Relaxed structures from a DFT study of F on O's site next to Zn on Al's site in Al2O3 (R-3c)

They can include metastable forms and reference structures, such as a clean host or a free molecule. Learned potentials proposed many of the starting structures, and made any amorphous part.

A periodic cell (Al75FO113Zn, charge -2), relaxed in HSEsol:
190
Lattice="4.73 10.9236 -4.3021 7.0951 -9.5581 -4.3021 -11.8251 -1.3654 -4.3021" pbc="T T T"
O -0.72 -1.484 -11.824
O 1.634 0.101 -11.833
O -0.902 1.356 -11.825
Al -0.001 -0.001 -10.991
Al 0.01 -2.726 -10.512
Al -2.365 1.366 -10.511
Al 2.363 1.365 -10.517
O -1.613 -5.352 -9.668
O -3.795 -4.096 -9.679
O 0.933 -4.079 -9.681
O -1.625 -2.845 -9.665
O 3.092 -2.82 -9.683
O -4.002 -1.26 -9.67
O 5.455 -1.253 -9.675
O 0.722 -1.233 -9.692
O -1.445 0.001 -9.664
O 3.284 0.007 -9.684
O -4.006 1.243 -9.672
O 0.723 1.259 -9.679
O 5.444 1.257 -9.68
O -1.636 2.841 -9.668
O 3.073 2.839 -9.669
O -3.814 4.098 -9.673
O 0.904 4.095 -9.682
O -1.636 5.345 -9.67
Al -4.731 -5.458 -8.851
Al -4.729 2.727 -8.859
Al 0.067 -5.509 -8.827
Al -2.361 -1.369 -8.835
Al 7.101 -1.351 -8.849
Al 2.363 -1.335 -8.848
Al -0.004 2.731 -8.842
Al 4.738 2.757 -8.846
Al -2.372 6.82 -8.847
Al -4.739 -8.196 -8.369
Al -2.332 -4.114 -8.354
Al -4.729 -0.007 -8.378
Al -0.001 0.004 -8.36
Al 4.737 0.016 -8.369
Al 9.462 0.003 -8.361
Al -2.366 4.096 -8.374
Al 2.36 4.104 -8.364
Al -4.727 8.186 -8.366
Al 2.382 -4.043 -8.341
O 4.112 -4.16 -7.601
O 1.602 -2.492 -7.575
O -5.451 1.467 -7.552
O -0.945 -9.583 -7.536
O -3.107 -8.318 -7.524
O -0.789 -6.759 -7.539
O -5.458 -6.714 -7.531
Zn 2.085 -6.565 -7.471
O -3.286 -5.459 -7.526
O -5.451 -4.206 -7.535
O -0.682 -4.218 -7.494
O -3.082 -2.628 -7.53
O 6.397 -2.6 -7.53
O -5.647 -1.375 -7.542
O -0.925 -1.358 -7.519
O 8.557 -1.365 -7.521
O 3.822 -1.344 -7.527
O -3.094 -0.111 -7.522
O 1.643 -0.06 -7.535
O 6.381 -0.103 -7.531
O 8.765 1.443 -7.481
O -0.724 1.478 -7.527
O 4.005 1.485 -7.529
O -3.283 2.725 -7.538
O 1.441 2.743 -7.526
O 6.169 2.741 -7.524
O 8.753 3.944 -7.476
O -5.455 3.984 -7.532
O -0.724 3.986 -7.528
O 3.978 3.99 -7.503
O -7.812 5.571 -7.522
O -3.087 5.578 -7.534
O 1.629 5.577 -7.527
O -5.644 6.827 -7.527
O -0.919 6.821 -7.532
O -3.087 8.082 -7.528
Al -7.118 -6.833 -6.714
Al -2.386 -6.837 -6.687
F 2.016 -4.55 -6.681
Al -4.729 -2.736 -6.699
Al -0.006 -2.715 -6.65
Al 4.75 -2.727 -6.696
Al 9.473 -2.732 -6.681
Al -7.095 1.34 -6.717
Al -2.365 1.373 -6.683
Al 2.37 1.386 -6.693
Al 7.101 1.385 -6.71
Al -4.723 5.461 -6.685
Al -0.001 5.463 -6.69
Al 4.743 5.463 -6.704
Al -2.346 9.563 -6.696
Al 2.37 -9.458 -6.205
Al -4.742 -5.463 -6.219
Al -0.003 -5.475 -6.172
Al 4.683 -5.499 -6.198
Al -7.103 -1.387 -6.23
Al -2.38 -1.352 -6.21
Al 7.108 -1.361 -6.216
Al 2.36 -1.346 -6.226
Al -9.447 2.73 -6.206
Al -4.735 2.732 -6.235
Al 0.002 2.738 -6.216
Al 4.739 2.737 -6.227
Al -2.36 6.832 -6.215
Al 2.367 6.829 -6.205
Al 7.096 6.828 -6.245
O -6.408 2.562 -5.46
O 5.678 -6.843 -5.377
O -1.671 -5.571 -5.372
O 7.835 -5.572 -5.369
O -8.747 -3.98 -5.365
O -4.013 -3.987 -5.378
O 5.47 -3.972 -5.388
O -6.186 -2.749 -5.393
O -1.493 -2.695 -5.361
O 3.281 -2.706 -5.377
O -8.744 -1.485 -5.385
O -4.022 -1.48 -5.388
O 0.716 -1.452 -5.372
O 5.463 -1.471 -5.383
O -6.393 0.074 -5.417
O -1.652 0.123 -5.375
O 3.085 0.12 -5.382
O -8.562 1.338 -5.389
O -3.83 1.371 -5.373
O 0.916 1.375 -5.374
O 5.647 1.362 -5.385
O -1.63 2.622 -5.397
O 3.091 2.619 -5.379
O -3.968 4.222 -5.423
O 0.737 4.213 -5.381
O 5.451 4.209 -5.374
O -1.421 5.469 -5.397
O 3.281 5.464 -5.365
O 0.732 6.722 -5.372
O 5.454 6.718 -5.372
O 3.086 8.306 -5.366
O 0.915 9.565 -5.38
O 3.123 -8.158 -5.275
O 0.862 -6.784 -5.315
O 0.566 -3.942 -5.231
O 3.288 -5.553 -5.123
Al 2.338 -4.122 -4.613
Al 4.729 -0.003 -4.553
Al 4.726 -8.194 -4.523
Al -2.371 -4.086 -4.534
Al -9.476 -0.016 -4.542
Al -4.765 -0.023 -4.536
Al -0.012 0.013 -4.537
Al -2.332 4.108 -4.537
Al 2.371 4.095 -4.538
Al 4.731 8.191 -4.538
Al 2.394 -6.833 -4.207
Al -4.736 -2.742 -4.065
Al 4.719 -2.743 -4.066
Al -7.136 1.332 -4.078
Al 2.358 1.364 -4.068
Al 0.014 5.472 -4.056
Al 4.731 5.46 -4.069
Al -0.023 -2.718 -4.013
Al -2.381 1.384 -4.046
O -5.533 1.109 -3.272
O -3.021 2.886 -3.262
O 1.642 -5.341 -3.219
O -0.952 -4.087 -3.184
O 3.828 -4.042 -3.159
O -3.1 -2.84 -3.221
O 1.633 -2.822 -3.213
O -5.456 -1.303 -3.233
O -0.742 -1.241 -3.212
O 4.003 -1.249 -3.233
O -3.288 0.007 -3.231
O 1.442 0.002 -3.226
O 3.999 1.244 -3.247
O -0.722 1.255 -3.229
O 1.645 2.841 -3.227
O -0.869 4.104 -3.232
O 3.808 4.087 -3.237
O 1.655 5.354 -3.219
Al -2.395 -1.353 -2.378
Al 2.36 -1.368 -2.39
Al 0 2.738 -2.39
Al -0.009 0.001 -1.908
O 0.91 -1.363 -1.071
O -1.633 -0.118 -1.062
O 0.728 1.47 -1.08
